First-principles data

* Ti-Ta-Ru-Co compound TiTaRuCo5 [Pmm2], +1% biaxial strain in the (100) plane: MACE-MPA-0 (machine-learned potential) total energy per atom referenced to zero strain 1.948 meV atom⁻¹, average of the two in-plane principal stresses (tension taken as positive) 2.474 GPa
* CoZnTe2 (cobalt zinc telluride) [R-3m]: DFT-PBEsol electronic DOS in a window of about ±0.2 eV centered on the Fermi energy 0.658 states/eV per atom, average Fermi velocity 4.342 10⁵ m/s
* Pb3SnTi2O9 [P4mm]: PBE+U electron effective mass 0.50 mₑ
* FeGe2 (iron germanide) [Fmmm], at 20 GPa: r2SCAN+rVV10 electronic DOS in a window of about ±0.4 eV centered on the Fermi energy 0.274 states/eV per atom, largest on-site spin moment 1.516 μ_B; vs expt.: FeGe2 (I4/mcm) at ambient pressure: ordered moment = 1 μB (for Fe, 4.2 K, approximate)
* S3 Se1 Zn4 [P3m1], +2% uniaxial strain along [0001], other dimensions held: DFT-PBE calculated Eg 1.67 eV
* SnSi3 (tin silicide) [P3m1], +0.8% biaxial strain in the (0001) plane: PW91 total energy per atom referenced to zero strain 1.585 meV atom⁻¹, average of the two in-plane principal stresses (tension taken as positive) 1.228 GPa
* SnPtTe4 (tin platinum telluride) [C2/m]: PBE+D3(BJ) cell volume per atom 27.2 Å3/atom
* Pb2ZrTiO6 (lead zirconium titanium oxide) [P4/mmm]: SevenNet-l3i5 (machine-learned potential) cell volume per atom 13.7 Å3/atom
* Fe2CoCu [Pmmm]: DFT-PBEsol enthalpy of formation 0.10 eV per atom
* SnO (tin oxide) [Cmc21]: HSE06@PBE calculated Eg 1.95 eV; vs expt.: SnO (P4/nmm): band gap = 0.7 eV (indirect, optical absorption)
* Eu-Mn-Ga compound Eu2MnGa8 [P4/mmm]: PBE+U largest on-site spin moment 6.670 μ_B
* HfZrO4 (hafnium zirconium oxide) [I41/a], +1% uniaxial strain along [001]: DFT-PBE total energy per atom referenced to zero strain 0.716 meV atom⁻¹, σ (uniaxial, tension positive) 2.391 GPa
* CaPbSn2O6 [P4/mmm]: MACE-MPA-0 (machine-learned potential) Voigt–Reuss–Hill shear modulus 80.95 GPa, Young's modulus (Voigt–Reuss–Hill average) 205.6 GPa, C11 274.9 GPa, C12 86.95 GPa, C13 84.74 GPa, C33 275.5 GPa
* Sn2Sc2SeTe4 [Cm]: PET-MAD-S 1.6 (machine-learned potential) (remark: without LO-TO splitting) highest optical phonon frequency at Γ 222 cm^-1
* NbSe2 (niobium selenide), nanosheet: DFT-r2SCAN work function 5.69 eV
* AgBiO2 (silver bismuth oxide) [P63/mmc]: DFT-PBEsol calculated Eg (direct) 1.589 eV
* TaNbP2 (tantalum niobium phosphide) [C2]: DFT (LDA) calculated Eg 0.00 eV
* Hf2ZrVO8 (hafnium zirconium vanadium oxide) [Pmm2]: DFT-PBE enthalpy of formation -3.10 eV per atom
* γ-InSe [R3m], +2% uniaxial strain along [11-20]: HSE06@PBE calculated Eg (direct) 0.656 eV; vs expt.: unstrained InSe (rhombohedral, R3m): smallest direct gap = 1.35 eV
* Al5AsSb4 [R3m], +2% biaxial strain in the (0001) plane, other dimensions held: PET-OMat-S (machine-learned potential) total energy per atom referenced to zero strain 8.658 meV atom⁻¹, average of the two in-plane principal stresses (tension taken as positive) 2.303 GPa
* VPtS4 (vanadium platinum sulfide) [P2/m]: DFT (LDA) magnetization M 0.18 μB per atom
* Zn3As2S2Cl8 [C2/m]: PBE+D3(BJ) electron effective mass 1.50 mₑ
* As1 In4 Sb3 [P3m1]: DFT-PBE cell volume per atom 35.0 Å3/atom
* Ge1 Mo1 Si3 Ti3 [Pmm2], +0.8% biaxial strain in the (100) plane: WC calculated Eg 0.00 eV